Relaxed structures from a DFT study of these cases:
- an O vacancy with added H near the interface of amorphous Al2O3 on bixbyite In2O3(001)
- an O vacancy near the interface of amorphous Al2O3 on bixbyite In2O3(001)

They can include metastable forms and reference structures, such as a clean host or a free molecule. Learned potentials proposed many of the starting structures, and made any amorphous part.

A periodic cell (Al44HIn48O137, charge +2, net moment 1 μB), relaxed in HSE06:
230
Lattice="10.1571 0 0 0 10.1571 0 0 0 26.5713" pbc="T T T"
O 7.018 1.131 0.047
O 6.61 4.152 0.082
O 3.675 9.584 0.309
In 2.908 2.987 0.973
In 0.11 4.989 0.988
In 2.506 7.961 1.046
In 5.234 5.534 1.14
In 5.202 0.576 1.224
In 7.737 2.737 1.226
In 7.596 7.825 1.19
In 0.059 10.07 1.224
O 1.149 6.468 2.096
O 6.232 9.141 2.124
O 9.188 1.45 2.183
O 4.192 4.139 2.248
O 3.917 6.883 2.237
O 1.381 3.733 2.336
O 3.571 1.456 2.433
O 8.767 4.228 2.386
O 6.713 6.383 2.46
O 8.998 8.798 2.524
O 1.602 9.245 2.475
O 6.381 1.779 2.635
In 2.619 5.314 3.308
In 7.713 0.225 3.409
In 10.001 2.815 3.654
In 0.412 7.826 3.693
In 5.452 7.814 3.661
In 4.834 2.757 3.764
In 2.625 0.266 3.982
In 7.736 5.295 4.017
O 3.938 8.794 4.72
O 1.321 1.838 4.78
O 6.402 3.751 4.794
O 1.669 6.433 4.842
O 9.038 6.873 4.784
O 8.718 1.364 4.875
O 3.587 4.209 4.891
O 6.71 9.244 4.861
O 4.042 1.398 5.239
O 9.18 4.121 5.185
O 6.269 6.499 5.193
O 1.213 9.213 5.207
In 0.105 0.579 6.224
In 2.644 2.78 6.249
In 7.739 2.77 6.222
In 5.184 4.97 6.24
In 0.105 5.652 6.232
In 7.699 7.838 6.224
In 2.627 7.856 6.215
In 5.172 10.035 6.223
O 6.297 1.428 7.162
O 1.221 4.12 7.205
O 4.052 6.507 7.181
O 9.135 9.185 7.165
O 6.768 4.194 7.539
O 8.69 6.421 7.543
O 3.603 9.272 7.535
O 1.679 1.347 7.564
O 9.081 1.806 7.631
O 1.292 6.885 7.623
O 6.362 8.813 7.618
O 3.997 3.733 7.657
In 7.721 0.227 8.4
In 2.643 5.312 8.44
In 0.464 2.761 8.776
In 5.544 2.766 8.779
In 4.829 7.85 8.758
In 9.913 7.85 8.767
In 2.64 0.224 9.11
In 7.742 5.303 9.1
O 6.386 6.882 9.839
O 6.769 1.347 9.922
O 3.989 1.784 9.925
O 9.091 3.721 9.886
O 1.3 8.812 9.895
O 8.694 9.268 9.933
O 1.682 4.179 9.984
O 3.608 6.442 9.958
O 1.22 1.412 10.35
O 6.35 4.12 10.298
O 9.167 6.484 10.322
O 4.054 9.208 10.312
In 5.181 0.579 11.312
In 2.653 2.729 11.347
In 7.777 2.763 11.288
In 0.118 4.933 11.317
In 5.231 5.663 11.282
In 7.702 7.84 11.287
In 2.656 7.874 11.307
In 0.087 10.045 11.315
O 4.109 4.095 12.164
O 6.27 9.191 12.237
O 1.221 6.474 12.342
O 9.163 1.414 12.41
O 6.405 1.861 12.6
O 6.783 6.404 12.618
O 9.071 8.804 12.648
O 8.766 4.158 12.677
O 4.007 6.929 12.692
O 1.645 9.233 12.681
O 1.353 3.686 12.78
O 3.596 1.365 12.852
In 2.724 5.314 13.385
In 7.651 0.17 13.454
In 4.927 2.8 13.808
In 0.37 7.776 13.8
In 5.503 7.787 13.928
In 10.003 2.754 13.96
In 7.876 5.338 14.172
In 2.532 0.108 14.278
O 3.91 4.346 14.822
O 8.929 6.983 14.903
O 6.97 8.967 14.892
O 4.159 9.152 14.981
O 5.834 1.339 15.141
O 6.724 3.64 15.069
O 8.678 1.125 15.23
O 1.056 1.406 15.161
O 2.046 6.251 15.233
O 6.151 6.216 15.303
O 9.336 4.118 15.446
O 1.096 8.887 15.49
Al 7.288 2.082 15.777
Al 4.784 0.277 16.023
Al 7.947 8.033 15.955
Al 10.118 0.17 16.154
Al 5.991 4.759 16.245
Al 3.056 4.932 16.256
O 3.366 1.259 16.352
O 1.636 3.864 16.486
Al 1.644 7.319 16.637
Al 1.897 2.092 16.82
Al 0.084 4.748 16.813
O 9.09 9.027 16.95
O 4.627 4.127 17.205
O 0.142 6.479 17.278
O 7.421 4.902 17.443
O 6.977 7.607 17.404
O 5.72 10.105 17.45
O 7.362 2.168 17.541
O 3.004 6.201 17.52
O 0.628 1.056 17.631
O 1.419 8.438 18.082
Al 9.803 8.089 18.353
Al 5.885 8.606 18.36
Al 8.053 3.53 18.462
O 9.836 3.954 18.486
Al 7.333 6.3 18.482
O 2.409 2.812 18.617
Al 4.143 3.205 18.637
Al 6.586 0.949 18.68
O 4.238 8.178 18.703
Al 3.924 6.323 19.045
Al 2.674 8.678 19.262
Al 0.787 0.675 19.381
O 5.037 1.797 19.356
O 5.824 6.419 19.406
O 8.694 6.933 19.453
O 6.824 9.476 19.548
Al 1.13 3.552 19.623
O 9.754 9.483 19.669
O 2.49 0.183 19.792
O 6.969 3.933 19.779
O 4.187 4.553 19.785
O 7.796 1.471 19.975
O 2.552 7.103 20.142
O 0.371 2.151 20.422
Al 8.238 9.888 20.639
Al 4.113 0.913 20.741
Al 5.853 5.149 20.711
Al 6.702 2.537 20.96
O 1.833 4.604 20.952
Al 8.466 6.776 21.243
Al 1.614 6.321 21.446
O 3.26 2.274 21.549
O 3.983 9.307 21.575
O 5.777 1.119 21.691
Al 3.653 4.095 21.675
O 4.345 5.895 21.738
O 5.553 3.744 21.844
O 7.209 5.702 21.808
O 7.903 8.393 21.771
Al 9.522 2.215 21.924
O 10 6.086 21.878
O 9.14 0.496 22.107
O 8.004 3.049 22.127
Al 4.13 7.561 22.064
O 2.371 7.582 22.618
O 1.562 0.574 22.727
Al 2.889 9.605 22.948
Al 6.926 4.212 23.098
Al 2.585 2.101 23.25
O 0.291 3.121 23.303
Al 9.975 4.928 23.333
Al 7.056 8.367 23.332
Al 5.766 1.144 23.43
O 5.345 7.809 23.396
Al 0.04 10.098 23.418
O 3.079 3.837 23.485
O 4.014 0.853 23.754
O 0.145 8.452 23.963
O 1.13 5.738 24.145
O 6.905 10.021 24.064
O 6.209 2.672 24.176
O 8.425 4.73 24.192
O 5.976 5.213 24.334
O 7.947 7.335 24.429
Al 1.807 7.53 24.452
O 2.693 9.118 24.592
Al 5.033 6.656 24.738
O 9.526 0.97 24.756
Al 2.601 4.843 24.926
O 1.982 1.674 25.022
O 3.317 6.537 24.963
Al 0.409 2.497 25.131
Al 7.979 0.349 25.434
Al 7.445 5.792 25.357
Al 9.482 7.735 25.424
Al 3.281 0.455 25.466
H 8.699 3.662 25.495
Al 5.365 3.365 25.566
O 1.441 3.945 26.081
O 4.002 4.412 26.097
O 1.031 7.592 26.131
O 9.225 3.189 26.183
O 6.048 6.869 26.231
O 4.361 1.886 26.256
O 8.666 9.09 26.326
O 8.797 6.318 26.547

A periodic cell (Al44In48O138), relaxed in r2SCAN:
230
Lattice="10.1571 0 0 0 10.1571 0 0 0 26.5713" pbc="T T T"
O 6.617 4.128 0.055
O 3.767 9.58 0.183
O 1.482 1.116 0.257
In 2.656 7.894 0.904
In 0.095 4.905 0.958
In 5.232 0.566 1.143
In 7.849 2.699 1.11
In 7.568 7.748 1.136
In 0.146 9.829 1.109
In 2.707 2.772 1.189
In 5.27 5.442 1.156
O 1.206 6.397 2.021
O 9.239 1.248 2.121
O 6.255 9.114 2.097
O 4.158 4.049 2.194
O 3.965 6.834 2.251
O 8.74 4.149 2.449
O 1.683 9.132 2.427
O 3.649 1.327 2.522
O 6.726 6.325 2.489
O 9.03 8.648 2.473
O 6.443 1.756 2.567
O 1.342 3.668 2.558
In 7.757 0.15 3.31
In 2.635 5.261 3.271
In 9.956 2.699 3.639
In 0.461 7.724 3.605
In 5.479 7.763 3.629
In 4.884 2.68 3.73
In 2.634 0.162 3.971
In 7.758 5.228 4.014
O 3.973 8.725 4.737
O 1.32 1.734 4.793
O 6.41 3.684 4.804
O 1.699 6.363 4.834
O 9.078 6.811 4.777
O 6.75 9.197 4.83
O 8.706 1.285 4.86
O 3.622 4.152 4.874
O 9.183 4.043 5.231
O 6.291 6.449 5.209
O 1.216 9.122 5.189
O 4.064 1.344 5.262
In 0.12 0.512 6.195
In 2.657 2.721 6.207
In 7.751 2.71 6.212
In 5.192 4.912 6.216
In 0.123 5.595 6.204
In 2.638 7.794 6.195
In 7.727 7.79 6.184
In 5.198 9.976 6.192
O 6.307 1.375 7.17
O 1.242 4.066 7.194
O 4.069 6.454 7.18
O 9.152 9.134 7.161
O 6.775 4.143 7.546
O 8.704 6.377 7.54
O 3.613 9.22 7.532
O 1.689 1.297 7.562
O 9.09 1.747 7.632
O 1.308 6.832 7.623
O 6.384 8.761 7.607
O 4 3.679 7.655
In 7.727 0.182 8.39
In 2.659 5.262 8.424
In 4.838 7.811 8.74
In 9.924 7.806 8.747
In 0.474 2.72 8.753
In 5.551 2.725 8.766
In 2.655 0.188 9.093
In 7.745 5.268 9.084
O 6.394 6.852 9.837
O 6.774 1.306 9.935
O 3.993 1.76 9.926
O 9.098 3.689 9.871
O 1.306 8.777 9.881
O 8.7 9.236 9.93
O 1.691 4.151 9.98
O 3.611 6.405 9.96
O 1.231 1.386 10.347
O 6.348 4.09 10.303
O 9.173 6.457 10.325
O 4.068 9.178 10.309
In 5.176 0.558 11.32
In 2.657 2.709 11.344
In 7.773 2.74 11.279
In 0.122 4.907 11.306
In 5.234 5.639 11.284
In 2.662 7.849 11.299
In 7.708 7.817 11.281
In 0.098 10.02 11.3
O 4.115 4.071 12.173
O 6.264 9.164 12.235
O 1.218 6.459 12.346
O 9.169 1.401 12.384
O 6.405 1.845 12.624
O 6.788 6.394 12.622
O 9.078 8.789 12.645
O 8.745 4.148 12.662
O 4.011 6.911 12.691
O 1.664 9.225 12.662
O 1.347 3.678 12.766
O 3.599 1.345 12.852
In 7.66 0.163 13.429
In 2.717 5.304 13.397
In 4.915 2.789 13.841
In 0.39 7.775 13.811
In 9.979 2.765 13.946
In 5.494 7.781 13.944
In 7.873 5.347 14.176
In 2.527 0.114 14.287
O 3.854 4.321 14.831
O 8.923 7.014 14.909
O 6.967 8.992 14.883
O 4.136 9.109 15.011
O 1.057 1.468 15.135
O 6.72 3.615 15.075
O 8.671 1.157 15.205
O 5.785 1.303 15.183
O 6.105 6.187 15.285
O 2.114 6.329 15.253
O 9.357 4.197 15.392
O 1.086 8.959 15.447
Al 7.246 2.045 15.781
Al 7.985 8.11 15.954
Al 4.751 0.224 16.08
Al 10.126 0.222 16.132
O 3.33 1.236 16.346
Al 6.014 4.755 16.264
Al 3.085 4.988 16.302
O 1.631 3.934 16.472
Al 1.703 7.363 16.675
Al 1.891 2.149 16.801
Al 0.072 4.808 16.79
O 9.112 9.098 16.941
O 4.631 4.114 17.169
O 0.167 6.541 17.264
O 7.472 4.889 17.395
O 7.039 7.639 17.362
O 7.318 2.121 17.541
O 5.64 9.989 17.518
O 0.59 1.137 17.592
O 3.02 6.251 17.604
O 1.435 8.584 17.997
O 9.796 3.998 18.426
Al 7.459 6.321 18.407
Al 9.837 8.155 18.358
Al 8.023 3.497 18.451
Al 5.866 8.445 18.481
O 2.399 2.852 18.567
Al 4.134 3.237 18.614
Al 6.523 0.885 18.699
O 4.183 8.211 18.947
Al 0.733 0.747 19.343
Al 3.788 6.409 19.298
O 5.935 6.505 19.253
Al 2.582 8.774 19.303
O 4.99 1.822 19.358
O 8.767 6.979 19.441
Al 1.097 3.618 19.545
O 6.823 9.444 19.574
O 6.895 3.945 19.713
O 4.183 4.585 19.736
O 9.736 9.539 19.656
O 2.444 0.302 19.765
O 7.707 1.486 19.987
O 2.179 7.246 20.095
O 0.28 2.218 20.294
Al 5.88 5.278 20.61
Al 8.206 9.899 20.675
Al 3.98 1.009 20.76
O 1.828 4.712 20.771
Al 6.553 2.587 20.927
O 4.355 6.309 21.243
Al 8.482 6.832 21.249
Al 1.524 6.362 21.447
O 3.145 2.423 21.549
Al 3.621 4.216 21.581
O 5.617 1.219 21.711
O 7.226 5.739 21.705
O 3.794 9.445 21.698
Al 9.386 2.289 21.777
O 5.453 3.931 21.801
O 7.849 8.413 21.795
O 9.979 6.138 21.945
O 9.086 0.561 22.086
O 7.852 3.049 22.076
Al 4.025 7.72 22.211
O 1.46 0.769 22.604
O 2.357 7.33 22.738
O 0.304 3.316 22.822
Al 1.992 2.617 22.988
Al 6.912 4.27 23.073
Al 2.924 10.089 23.102
O 2.857 4.295 23.284
Al 0.037 0.013 23.385
Al 9.957 4.979 23.399
Al 6.954 8.331 23.366
Al 5.749 1.18 23.469
O 5.223 7.786 23.527
O 0.038 8.486 23.893
O 4.147 0.8 24.019
O 6.93 10.039 23.992
O 6.144 2.754 24.137
O 8.408 4.718 24.121
O 6.063 5.381 24.188
O 7.908 7.353 24.446
O 0.909 5.863 24.468
Al 1.69 7.713 24.47
O 2.345 9.397 24.563
O 1.996 2.107 24.684
O 9.554 0.977 24.8
Al 4.905 6.499 24.913
Al 2.531 5.009 25.017
Al 7.471 5.742 25.306
O 3.142 6.829 25.272
Al 7.958 0.36 25.379
Al 9.411 7.761 25.394
Al 3.059 0.676 25.587
Al 5.335 3.339 25.588
Al 0.529 2.168 25.676
O 4.232 4.746 25.725
O 6.053 6.835 26.296
O 0.874 8.039 26.262
O 8.598 9.135 26.322
O 4.242 2.064 26.374
O 1.76 4.157 26.398
O 6.938 1.192 26.485
O 9.507 3.176 26.474
O 8.8 6.324 26.528
